DFT results

At the ωB97M-V//ωB97X-D3(BJ) level, the gas-phase dissociation Hf(NHtBu)(OMe)3⁻ → Hf(OMe)3⁻ + NHtBu (remark: not checked against measurements; the ion is at best metastable) shows a dissociation energy at 0 K of 3.34 eV.
According to ωB97M-V//ωB97X-D3(BJ), the gas-phase dissociation Ti(vinyl)(NMe2)3⁺ (rearranged) → Ti(NMe2)3 + C2H3⁺ (remark: not checked against measurements) has a dissociation energy at 0 K of 4.47 eV.
At the ωB97M-V//ωB97X-D3(BJ) level, the gas-phase dissociation GeF(hmds)⁺ → Ge(hmds)⁺ + F (hmds: bis(trimethylsilyl)amido) (remark: not checked against measurements) shows a dissociation energy at 0 K of 2.80 eV.
According to ωB97M-V//ωB97X-D3(BJ), the gas-phase dissociation Zr(SiMe3)(OMe)3⁺ → Zr(OMe)3 + SiMe3⁺ (remark: not checked against measurements) has a dissociation energy at 0 K of 1.75 eV.
According to ωB97M-V//ωB97X-D3(BJ), the gas-phase dissociation CoCp(CO)(NCMe)⁻ (in loosely held pieces) → Co(CO)(NCMe) + Cp⁻ (NCMe: acetonitrile) (remark: not checked against measurements; the double hybrid and the other functionals disagree; the ion may have a lower form; spin-contaminated) has a dissociation energy at 0 K of 1.88 eV.
According to ωB97M-V//ωB97X-D3(BJ), the gas-phase dissociation Mg(EtCp)(OH)⁺ → Mg(OH)⁺ + EtCp (remark: not checked against measurements) has a dissociation energy at 0 K of 2.71 eV.
According to ωB97M-V//ωB97X-D3(BJ), the gas-phase dissociation Mg(NH2)(NHtBu)⁻ → Mg(NH2) + NHtBu⁻ (remark: not checked against measurements) has a dissociation energy at 0 K of 2.79 eV.
According to ωB97M-V//ωB97X-D3(BJ), the gas-phase dissociation Hf(NMe2)3(OAc)⁺ → Hf(NMe2)2(OAc)⁺ + NMe2 (remark: not checked against measurements) has a dissociation energy at 0 K of 2.22 eV.
At the ωB97M-V//ωB97X-D3(BJ) level, the gas-phase dissociation VCpF⁻ → VCp⁻ + F (remark: not checked against measurements; a ground state's spin is unsure; the ion is at best metastable; a dipole-bound anion wouldn't show in this basis) shows a dissociation energy at 0 K of 6.20 eV.
At the ωB97M-V//ωB97X-D3(BJ) level, the gas-phase dissociation Cu(nacnac)(PF3)⁺ → Cu(PF3)⁺ + nacnac (nacnac: N,N'-dimethyl-2,4-pentanediiminato) (remark: not checked against measurements) shows a dissociation energy at 0 K of 4.13 eV.
At the ωB97M-V//ωB97X-D3(BJ) level, the gas-phase dissociation CuCl(NMe3)⁻ (in loosely held pieces) → Cu(NMe3)⁻ (as loosely held pieces) + Cl (remark: not checked against measurements; the ion is at best metastable; a dipole-bound anion wouldn't show in this basis) shows a dissociation energy at 0 K of 4.03 eV.
According to ωB97M-V//ωB97X-D3(BJ), the gas-phase dissociation Mo(CO)(PH3)⁻ (rearranged) → Mo(PH3)⁻ (as loosely held pieces) + CO (remark: not checked against measurements) has a dissociation energy at 0 K of 2.81 eV.
According to ωB97M-V//ωB97X-D3(BJ), the gas-phase dissociation BMe2(NMe2)⁺ → BMe2 + NMe2⁺ (rearranged) (remark: not checked against measurements) has a dissociation energy at 0 K of 2.69 eV.
According to ωB97M-V//ωB97X-D3(BJ), the gas-phase dissociation VCl3(OSiMe3)⁺ → VCl3 + OSiMe3⁺ (rearranged) (remark: not checked against measurements) has a dissociation energy at 0 K of 1.31 eV.
According to ωB97M-V//ωB97X-D3(BJ), the gas-phase dissociation V(OH)(OEt)3⁻ → V(OEt)3 + OH⁻ (remark: not checked against measurements) has a dissociation energy at 0 K of 3.66 eV.
According to ωB97M-V//ωB97X-D3(BJ), the gas-phase dissociation Ni(OH)(hfac)⁺ → Ni(OH)⁺ + hfac (hfac: hexafluoroacetylacetonato) (remark: not checked against measurements; a ground state's spin is unsure; spin-contaminated) has a dissociation energy at 0 K of 2.96 eV.
At the ωB97M-V//ωB97X-D3(BJ) level, the gas-phase dissociation TeMe(NiPr2)⁺ → Te(NiPr2) + CH3⁺ (remark: not checked against measurements; the ion is at best metastable) shows a dissociation energy at 0 K of 4.86 eV.
According to ωB97M-V//ωB97X-D3(BJ), the gas-phase dissociation ScEt3⁺ → ScEt2⁺ (rearranged) + C2H5 (remark: not checked against measurements) has a dissociation energy at 0 K of 1.01 eV.
At the ωB97M-V//ωB97X-D3(BJ) level, the gas-phase dissociation PtCl2(tmeda)⁻ (in loosely held pieces) → PtCl(tmeda) + Cl⁻ (tmeda: tetramethylethylenediamine) (remark: not checked against measurements) shows a dissociation energy at 0 K of 1.05 eV.
At the ωB97M-V//ωB97X-D3(BJ) level, the gas-phase dissociation SbCl2(OiPr)⁺ → SbCl2⁺ + OiPr (remark: not checked against measurements; the ion is at best metastable) shows a dissociation energy at 0 K of 1.98 eV.
According to ωB97M-V//ωB97X-D3(BJ), the gas-phase dissociation ZrPh(OMe)3⁻ → Zr(OMe)3⁻ + Ph (remark: not checked against measurements; the ion is at best metastable) has a dissociation energy at 0 K of 3.14 eV.
According to ωB97M-V//ωB97X-D3(BJ), the gas-phase dissociation MnCp(CO)2(PF3)⁻ → MnCp(CO)(PF3)⁻ + CO (remark: not checked against measurements; the double hybrid and the other functionals disagree) has a dissociation energy at 0 K of 0.75 eV.
According to ωB97M-V//ωB97X-D3(BJ), the gas-phase dissociation Co(NH2)(cod)⁺ → Co(cod) + NH2⁺ (cod: 1,5-cyclooctadiene) (remark: not checked against measurements; spin-contaminated) has a dissociation energy at 0 K of 8.53 eV.
At the ωB97M-V//ωB97X-D3(BJ) level, the gas-phase dissociation SbH2(NHtBu)⁻ → SbH2⁻ + NHtBu (remark: not checked against measurements; the ion is at best metastable) shows a dissociation energy at 0 K of 0.69 eV.
According to ωB97M-V//ωB97X-D3(BJ), the gas-phase dissociation Ti(tBu)(OMe)3⁻ → Ti(tBu)(OMe)2⁻ (rearranged) + OCH3 (remark: not checked against measurements; a ground state's spin is unsure) has a dissociation energy at 0 K of 4.47 eV.
According to ωB97M-V//ωB97X-D3(BJ), the gas-phase dissociation Ni(OH)(dmamp)⁻ → Ni(dmamp) + OH⁻ (dmamp: 1-dimethylamino-2-methyl-2-propoxo) (remark: not checked against measurements) has a dissociation energy at 0 K of 3.05 eV.
According to ωB97M-V//ωB97X-D3(BJ), the gas-phase dissociation MnCp(CO)2(N2)⁺ → MnCp(CO)(N2)⁺ + CO (remark: not checked against measurements; far from the other functionals; the double hybrid and the other functionals disagree; a ground state's spin is unsure) has a dissociation energy at 0 K of 0.69 eV.
At the ωB97M-V//ωB97X-D3(BJ) level, the gas-phase dissociation Co(MeCp)(C4H6)⁺ → Co(C4H6)⁺ + MeCp (ligand: butadiene) (remark: not checked against measurements; the double hybrid and the other functionals disagree) shows a dissociation energy at 0 K of 3.65 eV.
At the ωB97M-V//ωB97X-D3(BJ) level, the gas-phase dissociation Ta(CH2SiMe3)Cl4⁺ → TaCl4 + CH2SiMe3⁺ (rearranged) (remark: not checked against measurements; the ion is at best metastable) shows a dissociation energy at 0 K of -0.23 eV.
According to ωB97M-V//ωB97X-D3(BJ), the gas-phase dissociation Cu(nacnac)(OH2)⁻ (in loosely held pieces) → Cu(OH2)⁻ (as loosely held pieces) + nacnac (nacnac: N,N'-dimethyl-2,4-pentanediiminato) (remark: not checked against measurements; the ion is at best metastable; a dipole-bound anion wouldn't show in this basis) has a dissociation energy at 0 K of 2.22 eV.
At the ωB97M-V//ωB97X-D3(BJ) level, the gas-phase dissociation MoCl5(SMe)⁺ (rearranged) → MoCl5 + SMe⁺ (rearranged) (remark: not checked against measurements) shows a dissociation energy at 0 K of 0.83 eV.
At the ωB97M-V//ωB97X-D3(BJ) level, the gas-phase dissociation La(iPr-fmd)3⁺ → La(iPr-fmd)2 + iPr-fmd⁺ (rearranged) (iPr-fmd: N,N'-diisopropylformamidinato) (remark: not checked against measurements) shows a dissociation energy at 0 K of 3.98 eV.